{"compound": "LiCu3S", "space_group": "#129", "method": "DFT-PBEsol", "mass density [g/cm^3]": 5.96, "DOS at EF [per eV per atom]": 0.19}